Computed values

We ran r2SCAN+rVV10 on barium tellurite (BaTeO₃) [R3m, no. 160] and found that its ΔE_f is -2.06 eV per atom.
We ran PBE on Ba₃FeO₅ [I4/mcm, no. 140] and found that its atomic volume is 17.6 A^3/atom.
We ran r2SCAN on SbAsO₃ [P2₁/c, no. 14] and found that its theoretical density is 4.49 g/cc, its E_hull (compound itself excluded from the hull) is 34 meV/atom and its E_coh is 4.11 eV per atom.
We ran r2SCAN on Co₂PdPt₄Cu [P4mm, no. 99] and found that its theoretical density is 16.05 g/cc, its E_hull (compound itself excluded from the hull) is 19 meV/atom, its E_coh is 5.15 eV per atom and its DOS(E_F) is 0.85 per eV per atom.
We ran HSE06 on RbMn2AlO6 [P1] and found that its calculated minimum direct band gap is 4.22 eV.
We ran HSE06 on KNaPtAs₂ [P2₁/c, no. 14] and found that its calculated energy gap is 1.24 eV.
We ran HSE06 on lithium calcium silicate (Li₂CaSiO₄) [I-42m, no. 121] and found that its calculated energy gap is 7.23 eV.
We ran TASK on Ra₂YTaO₆ [Fm-3m, no. 225] and found that its excess of the minimum direct energy gap over E_g (DFT, TASK functional) is 0.01 eV.